{"compound": "rhombohedral LiTlBi2O6", "space_group": "R3", "method": "r2SCAN meta-GGA", "nearest neighbours (Li–O) [Å]": 2.09, "nearest neighbours (Bi–O) [Å]": 2.11, "nearest neighbours (Tl–O) [Å]": 2.19}
{"compound": "BiSnS2Cl", "space_group": "C2/m", "method": "r2SCAN+rVV10", "nearest neighbours (Bi–S) [Å]": 2.66, "nearest neighbours (Sn–S) [Å]": 2.81, "nearest neighbours (Sn–Cl) [Å]": 2.84}
{"compound": "monoclinic RbCr5O8", "space_group": "C2/m", "method": "r2SCAN+U", "nearest neighbours (Cr–O) [Å]": 1.93, "nearest neighbours (Rb–O) [Å]": 2.90}
{"compound": "orthorhombic CsMgPO4 (caesium magnesium phosphate)", "space_group": "Pnma", "method": "r2SCAN meta-GGA", "nearest neighbours (P–O) [Å]": 1.53, "nearest neighbours (Mg–O) [Å]": 1.90, "nearest neighbours (Cs–O) [Å]": 3.17}